1. HfV4C3 (P63/mmc), at 7.5 GPa: LDA density of electronic states g(E) within roughly 0.4 eV on either side of the Fermi level 0.679 states/eV per atom
2. NbSe₅Ta (Cmcm, No. 63), 3 GPa: r²SCAN density of electronic states g(E) within roughly 0.4 eV on either side of the Fermi level 0.438 states/eV per atom
3. Ta2AsP (P-6m2), P-6m2 order with 25% unlike pairs: GGA-PBEsol density of electronic states g(E) within roughly 0.4 eV on either side of the Fermi level 0.189 states/eV per atom
4. Al₂TaTi (C2/m, No. 12), uniaxial strain ∥ [010]: +1.5%, transverse dimensions constant: GGA-PBEsol density of electronic states g(E) within roughly 0.4 eV on either side of the Fermi level 0.640 states/eV per atom
5. CoFeMnPd (P4mm, No. 99): SCAN density of electronic states g(E) within roughly 0.4 eV on either side of the Fermi level 0.690 states/eV per atom, DOS spin polarization near E_F -10.85 %, maximum site-projected spin moment 3.714 μB
6. CSe₄Sn (C2/m, No. 12): WC density of electronic states g(E) within roughly 0.4 eV on either side of the Fermi level 0.394 states/eV per atom
7. S₆SnTa₃ (P6₃/mcm, No. 193), (0001) in-plane biaxial strain of -1%: GGA-PBE density of electronic states g(E) within roughly 0.4 eV on either side of the Fermi level 0.271 states/eV per atom, E_strained − E_unstrained 2.872 meV atom⁻¹, average in-plane stress (tensile positive) -2.046 GPa
8. C₂TaZr (P2/m, No. 10): PBE+rVV10L density of electronic states g(E) within roughly 0.4 eV on either side of the Fermi level 0.272 states/eV per atom